In experiments on AlN (P63mc), the ionisation energy is 9.5 eV (air-exposed epitaxial film, unchanged after sputter and anneal, synchrotron ARUPS). Calculations on AlN(001) (Fm-3m, #225) (4.0 Å film) with PBEsol+D3 yield an ionization energy of 5.15 eV. Calculations on a sheet of InTe with PBEsol yield an a-axis lattice constant of 4.268 Å, a mean nearest-neighbor separation of 2.795 Å, a distance between the outermost atomic planes of 5.544 Å and an average distance between Te and its 3 nearest neighbours of 2.830 Å. With SevenNet-0+D3(BJ) (machine-learned potential), we obtain for the neutral Zn vacancy (site 3 of 5) in MgZn5O6 (P3m1, #156) (36-atom cell, from the pure elements) a formation enthalpy of 5.47 eV. Calculations on a (110) film of MgO (about 8 Å thick, with Ni for the outermost Mg) with PBE yield a WF of 5.03 eV. Calculations on Y2GaInN4(11-20) (R-3m, #166) (8.4 Å film) with PBEsol yield an ionization energy of 3.84 eV. Calculations on the (11-20) surface of GaAlN2 (P3m1) (7.9 Å film) with PBE0@PBE yield a calculated lowest direct band-gap energy E_dir of 3.993 eV. Calculations on Se substituting for I in AgI (I4/mmm, #139) (under -0.8% of biaxial strain in the (001) plane, 1 in 16) with PBEsol yield a substitution energy E_sub of 0.98 eV. With PBE, we obtain for NbWSi4(010) (Cmmm, #65) (16.1 Å film) a WF of 4.28 eV. With PBEsol+D3(BJ), we obtain for a neutral Cs vacancy in CsKHCl (P4mm) (32-atom cell, from the pure elements) (remark: doubtful: it includes the strain energy of another functional's geometry) a formation enthalpy of 3.58 eV. Calculations on InAlS3(10-10) (P6_3/mmc, #194) (6.8 Å film) with LDA yield a calculated lowest direct band-gap energy E_dir of 0.954 eV. In experiments on LiTaO3 (3m, R3c), the density is 7.45 g/cm³ (single crystal). With PBEsol, we obtain for LiTaO3 (Cmcm) an a-axis lattice constant of 6.589 Å, a b lattice parameter of 7.527 Å, a c-axis lattice parameter of 5.635 Å, a mass density of 5.606 g/cm^3, a mean nearest-neighbor separation of 1.903 Å and a minimum distance between any two atoms of 1.795 Å. Calculations on Hf2ZrTi2N5 (C2/m, #12) with PBE (remark: doubtful: it includes the strain energy of another functional's geometry) yield an E_f of -1.93 eV/atom. Calculations on MoSTe (P3m1) with rVV10 yield an a-axis lattice constant of 3.401 Å and a c-axis lattice parameter of 26.63 Å. With PBE+D3(BJ), we obtain for Bi substituting for Mo in MoVSe4 (P-6m2, #187) (1 in 4) a density of electronic states g(E) within roughly 0.4 eV on either side of the Fermi level of 0.545 states/eV per atom, a degree of spin polarisation around EF of -17.38 %, a net spin magnetization integrated over the cell of 3.333 μ_B and a max. atomic spin moment ms of 0.849 μ_B. Calculations on Ga substituting for Al (next to 9 Al and 5 Ru) in Ru2Al3 (I4/mmm, #139) (1 in 27) with optB88-vdW yield a density of electronic states g(E) within roughly 0.4 eV on either side of the Fermi level of 0.319 states/eV per atom. Calculations on the (010) surface of FeB-type TiSi (Pnma) (5.4 Å film) with PBEsol yield a surface energy σ of 2.17 J m⁻².